the aqueous oxidation of the Ge-Si bond of GeH2(SiH3)-SiH3 (a cluster model of SiGe) by H2O2 with H3O⁺, 3 further explicit waters, etchant at 1 mol/L, its parts already together, one-step oxidation
functional: PBE0-D3(BJ)/SMD//B3LYP-D4
remark: this method missed its lab check
Gibbs free energy of association of the separated reactants into the reactant complex at 25 °C: 21.6 kJ mol⁻¹
Gibbs energy of the transition state relative to the separated reactants (Ge-O forms, Si-O forms, Ge-Si breaks, O-O breaks and 2 H transfers, 25 °C): 121.3 kJ/mol
Gibbs free energy change from the separated reactants to the product complex at 25 °C: -392.1 kJ mol⁻¹

O vacancy near the monoclinic-HfO2(001)/amorphous-SiO2 interface, site bonded to 3 Hf atoms, 3.4 Å on the monoclinic HfO2 side of interface 1
functional: r2SCAN
remark: one site in one model; a metastable level in HSE06; a nearby site is lower; a lower state of another sort isn't counted; the same calculation in HSE06 missed its lab check
defect level (+1/0) measured from the valence band edge of monoclinic HfO2: 3.34 eV

neutral Kr atom interacting with a neutral I atom in vacuum, lowest-lying state found, unrestricted orbitals
functional: scalar-relativistic r²SCAN
N_α − N_β at R = 2.2 Å: 1
N_α − N_β at R = 2.4 Å: 1
N_α − N_β at R = 2.6 Å: 1
N_α − N_β at R = 2.8 Å: 1
N_α − N_β at R = 3 Å: 1
N_α − N_β at R = 3.25 Å: 1

the gas-phase dissociative electron attachment e⁻ + Cu(hfac) → Cu + hfac⁻, hfac: hexafluoroacetylacetonato
functional: ωB97M-V//ωB97X-D3(BJ)
remark: not checked against measurements
reaction threshold energy from thermochemistry at 0 K: -0.23 eV

InGaZnO4 (R3m) with Ge on 11.1% of the Ga sites (1.4×10²¹ cm⁻³), crystal with Ga and Zn in separate layers, periodic array of neutral dopants, at the undoped r2SCAN lattice, no spin-orbit coupling
functional: r2SCAN
remark: the same calculation in HSE06 missed its lab check
theoretical dopant-induced band-gap change ΔE_g between host-derived band edges: -0.080 eV

am-InGaZnO4 with a surface OH concentration of 6.9 per nm², surface O atom (bonded to H and Ga, and to Zr of the adsorbate; 0.9 Å below the adsorbate-free surface's top heavy atom) beside intact adsorbed Zr(NMe2)4, θ = 0.86 nm⁻²
functional: r²SCAN on r²SCAN+rVV10 geometries
remark: one small patch, and a learned potential made the glass; the surface is metastable, as it has a lower form; at best metastable, as a reacted form is lower
ground-state Bader charge of O: -1.33 e
final-state partial charge on O from Bader analysis, including the charge of the core hole: -0.84 e

pristine rutile SnO2(110), reaction Sn* + SiF4(g) → [1 Si in Sn's place]* + SnF4(g) at a top Sn atom (originally bonded to 5 O), cell area 1.29 nm²
functional: rev-vdW-DF2//r²SCAN+rVV10
remark: not checked against measurements; sensitive to the slab's thickness
ΔE_rxn of the conversion: 2.59 eV

amorphous In-Zn-O with In:Zn = 1:5, Zn atom (bonded to 4 O; 2.93 Å from the defect) at an O vacancy holding two H (charge 0; as two H on metals; the missing O was bonded to 1 In and 3 Zn; nearest metals Zn at 2.0 Å, Zn at 2.1 Å, In at 2.4 Å, Zn at 2.6 Å and Zn at 2.6 Å)
functional: LAK on r²SCAN geometries
remark: such values missed their lab check; a learned potential made the glass
zinc-67 quadrupolar coupling C_Q: 16.9 MHz

bare W(110), reaction [C2H5O]* + HfCp2Me2 → Me* + [C2H5O]Hf(C5H5)2Me (HfCp2Me2 = bis(cyclopentadienyl)dimethylhafnium) at a full inhibitor layer of ethanol (bound by EtOH → C2H5O* + ½ H2; 6.7 per nm²), 1.48 nm² cell, gas at 10 Pa
functional: transition-state theory on optB88-vdW//r²SCAN+rVV10
remark: not checked against measurements; the separated products may be too high; with estimated vibrations
log10 of the rate coefficient for desorption of the gaseous product in s⁻¹ at 250 °C: 12.6

N_O in amorphous Ga-Zn oxide (Ga:Zn = 2:1), O site, first coordination shell in the undefected structure: 3 Ga at 1.86, 1.92, 2.02 Å
functional: r2SCAN
remark: a learned potential made the glass; not checked against measurements, and a related check on crystals missed; a single hole may be bound too weakly; one site in one model
(0/-) charge transition level below the CBM: 1.08 eV
acceptor ionization energy (0/-): 0.47 eV

atomic C on the Ru(0001) surface, 1.7 C atoms/nm², most stable site
functional: r²SCAN+rVV10 on rescaled rev-vdW-DF2 geometries
remark: the same calculation in rev-vdW-DF2 missed its lab check on pure metals
E_ad for CH4(g) → C(ad) + 2 H2(g) (E_ad < 0 exothermic): 1.23 eV

β-Si3N4(0001) slab terminated by 6.0 NH2 and 6.0 NH per square nanometer of surface, adsorbed product of the step N-H* + HfBr4 → N-HfBr3* + HBr, θ = 0.67 nm⁻²
functional: r²SCAN on r²SCAN+rVV10 geometries
remark: the product may have lower forms
vacuum level with the adsorbate relative to that of the adsorbate-free surface: 1.87 eV

neutral Si–N hydrolysis of Si(NH2)3-NHSiF3 (Si3N4 cluster model) in water, associative reaction in pure water with 3 more waters included explicitly
functional: ωB97M-V/C-PCM//B3LYP-D4
remark: this method missed its lab check
Gibbs free energy of association of the separated reactants into the reactant complex at 25 °C: 19.9 kJ mol⁻¹
free energy of the Si–O bond-forming transition state TS1 relative to the isolated reactants at 25 °C: 87.5 kJ mol⁻¹
relative free energy ΔG of the adduct IM1 at 25 °C (separated reactants taken as zero): 82.0 kJ mol⁻¹
ΔG of the second intermediate vs. separated reactants (adduct, 25 °C): 6.0 kJ mol⁻¹
Gibbs free energy of TS3 (Si-N bond cleavage) relative to the separated reactants at 25 °C: 84.0 kJ mol⁻¹
Gibbs free energy change from the separated reactants to the product complex at 25 °C: -31.4 kJ mol⁻¹

single Cu adatom at an A-type step on Cu(111) with Sb in every other edge site
functional: transition-state theory on r²SCAN+rVV10
remark: this method missed its lab check on barriers; the adatom is metastable, as it's lower once it enters or rearranges the surface; the added element's arrangement is assumed; only a scale, as the barrier is under 3 kT
terrace hopping rate per path at 250 °C: 2.2e+11 s⁻¹
terrace hopping rate per path at 400 °C: 3.5e+11 s⁻¹

clean Si(001) 2×1, reaction SiH2Cl2(g) → SiHCl2* + H* (dissociative adsorption) at facing atoms of two dimer rows (bare Si and bare Si), surface supercell of 2.36 nm²
functional: HSE06-D3(BJ)//r²SCAN+rVV10
remark: r2SCAN+rVV10 missed its lab check on barriers; a state with two lone dangling bonds may have a lower, spin-polarized form
energy barrier measured from the adsorbed state: 0.05 eV
transition-state energy relative to the separated reactants: -0.57 eV
E_a,rev: 1.68 eV
E_a,overall (largest energy increase from any state to a later one): 0.05 eV

SiH2Cl2 on fluorinated β-phase Ga2O3(010) with terminal and bridging F densities of 2.9 and 8.7 nm⁻², coverage 0.73 per nm², reacted: split into SiH2FCl (with F from the surface, unbound) and Cl (on Ga), 1 Si-Cl bond opened
functional: ωB97M-V//r²SCAN+rVV10
remark: not checked against measurements; the surface is metastable, as it has a lower form; other products may be lower
reactive adsorption energy relative to the gas-phase molecule (negative = exothermic): -1.22 eV

gas-phase reaction Sn(tBu)(NMe2)3 + HF → Sn(tBu)F(NMe2)2 + HNMe2
functional: CCSD(T)//PBE0-D3(BJ)
remark: not checked against measurements
heat of reaction at 298 K (ΔH, negative if exothermic): -65.7 kJ mol⁻¹

amorphous Ga-Zn-O with Ga:Zn = 1:5, Ga atom (bonded to 4 O; 3.23 Å from the defect) at an O vacancy (charge +2; the missing O was bonded to 1 Ga and 2 Zn; nearest metals Zn at 2.0 Å, Ga at 2.0 Å, Zn at 2.5 Å, Zn at 3.2 Å and Ga at 3.2 Å)
functional: HSE06 on r²SCAN geometries
remark: such values missed their lab check; a learned potential made the glass
C_Q(⁷¹Ga): 27.0 MHz

gas-phase reaction SiCl3OH → SiCl2O + HCl
functional: optB88-vdW//ωB97M-V
remark: the same calculation in ωB97M-V missed its lab check on main-group barriers; the saddle lies below the separated products
Eyring activation enthalpy at 298 K (single step): 220.7 kJ mol⁻¹

antiparallel bilayer of SnS2 on H-MoTe2 in AbA CbA stacking, registry given bottom first, anions in caps, strained to a shared lattice constant a
functional: optB86b-vdW
remark: not checked against measurements; sensitive to the choice of valence shells
relative energy with respect to AbA BaC stacking: 6.96 meV per unit cell
perpendicular distance between facing atomic planes of neighbouring layers: 3.146 Å

amorphous InGaZnO_x (In/Ga/Zn molar ratio 3/1/2), In atom (with a share of the trapped electrons; neighbours O at 2.11, 2.15, 2.16, 2.28 and 2.41 Å; nearest metal In at 2.98 Å; 2.26 Å from the defect) at an O vacancy holding one H (charge -1; as H on metal; the missing O was bonded to 4 In; nearest metals In at 1.9 Å, In at 2.0 Å, In at 2.3 Å, In at 2.3 Å and Ga at 3.5 Å)
functional: HSE06 ΔSCF on r²SCAN geometries
remark: not checked against measurements; a learned potential made the glass; metals trap two of the electrons, and in HSE06 such forms are almost never as stable as charge +1; without the cell's charged background, about 0.2 eV higher per unit of positive charge
In 3d XPS binding energy shift vs. the mean over In atoms in the defect-free film: -0.23 eV

surface reaction IrI(ads) → Ir(ads) + I(ads) on Ir(111)
functional: r²SCAN+rVV10//rev-vdW-DF2
remark: the same calculation in rev-vdW-DF2 missed its lab check
forward activation barrier from the adsorbed reactant: 0.41 eV

amorphous In-Ga oxide (In:Ga = 1:1), O atom (bonded to 1 In and 2 Ga; 3.45 Å from the defect) at an O vacancy (charge +2; the missing O was bonded to 1 In and 2 Ga; nearest metals Ga at 1.8 Å, In at 2.3 Å, Ga at 2.7 Å, Ga at 2.8 Å and In at 3.2 Å)
functional: r2SCAN
remark: such values missed their lab check; a learned potential made the glass; includes a lasting rearrangement of the glass
C_Q (e²qQ/h) of ¹⁷O: 5.31 MHz
electric field gradient asymmetry parameter: 0.37

near-interface interstitial H atom in the Al2O3-on-GaN(0001) stack, defect 2.5 Å deep in GaN from interface 1, gallium face (0001) in contact with Al2O3, attached to 1 N when its charge is +1 and 2 Ga when it is -1
functional: HSE06
remark: one site in one model; its depth differs with its charge; this method missed its lab check
U_eff (q = 0): -2.58 eV

step MoCl4* + Si* → MoCl3* + SiCl* on the Si-terminated (112) facet of the tetragonal phase of MoSi2
functional: r²SCAN+rVV10//rev-vdW-DF2
remark: this method puts whole depositions too far uphill; the surface itself rearranges
ΔE_rxn (species adsorbed separately): -1.62 eV

gas-phase ion-pair formation e⁻ + SnCl2(OEt) → SnCl2⁻ + OEt⁺ (rearranged) + e⁻
functional: B2GP-PLYP-D3(BJ)//ωB97X-D3(BJ)
remark: not checked against measurements
reaction threshold energy from thermochemistry at 0 K: 6.04 eV

am-SiO2 with a surface OH concentration of 4.1 per nm², surface O atom (bonded to Si, and to Ga of the adsorbate; 1.2 Å below the adsorbate-free surface's top heavy atom; one of 2 alike) beside the adsorbed product of the step O-H* + O-GaMe2* → (O)2GaMe* + CH4 (earlier: GaMe3 binds at O-H and loses Me as CH4), θ = 0.69 nm⁻²
functional: r²SCAN on r²SCAN+rVV10 geometries
remark: one small patch, and a learned potential made the glass; the surface is metastable, as it has a lower form; the product may have lower forms
ground-state Bader charge of O: -1.48 e
final-state partial charge on O from Bader analysis, including the charge of the core hole: -0.83 e
range of initial-state O 1s core-level shifts among like atoms (max − min): 0.19 eV

formation of MoO2(NH)Cl* and H* from MoO2(NH2)Cl* on the Mo/N-terminated β-Mo2N(001) slab
functional: RPBE//rev-vdW-DF2
remark: this method puts whole depositions too far uphill; the program warned about an electronic state
ΔE_rxn (species adsorbed separately): 0.57 eV

B-Ta2O5 in C2/c, Zn on Ta's site
functional: r²SCAN with HSE06 band edges
remark: a lower state may be missing; the carriers may be the host's own; a charge may not be stable
most positive stable charge state: 3 e

reaction Rh(acac)(CO)2* → Rh(CH3C(O)CHC(CH2)O)(CO)2* + H* on Rh(111) precovered with 10.2 H per nm², 1.57 nm² cell, acac: acetylacetonate
functional: optB88-vdW//rev-vdW-DF2
remark: the same calculation in rev-vdW-DF2 missed its lab check on clean surfaces' barriers
forward activation barrier from the adsorbed reactant: 0.56 eV
energy of the activated complex relative to the reactant in the gas phase: -2.40 eV
ΔE_a,app (covered − clean), with gas-phase reference states: 0.44 eV

monoclinic zirconia, oxygen vacancy defect, O site surrounded by 4 Zr atoms averaging 2.21 Å away, m_tot(q = 0) = 0 μB, m_tot(q = -1) = 1 μB
functional: HSE06 + one-dimensional multiphonon theory
remark: from an extrapolated curve; near or past the s-wave limit, so it only shows fast capture; such values missed their lab check badly, and real capture can be far faster
electron-capture cross section of the 0 charge state at 300 K, direct multiphonon process: 6.5e-15 cm²
electron-capture cross section of the 0 charge state at 150 K, direct multiphonon process: 8.1e-15 cm²
electron-capture cross section of the 0 charge state at 450 K, direct multiphonon process: 5.9e-15 cm²
electron capture coefficient C_n at 300 K by direct multiphonon capture, initial charge state 0: 4.3e-08 cm³/s
thermal activation energy of σ_n near 300 K, electron capture at q = 0: -0.01 eV

Ca_Ba substitutional defect at the 180° DW on (100) in tetragonal BaTiO3, a and b locked to those of SrTiO3, defect with q = 0 at (0, 0, 0) (non-polar parent cell, fractional), A_wall = 65 Å² per defect
functional: HSE06 on r²SCAN+rVV10 geometries
remark: not checked against measurements; the defect partly reverses its neighbours
E_b to the domain wall (positive if attractive): 0.000 eV
absolute energy difference between the two domains: 0.000 eV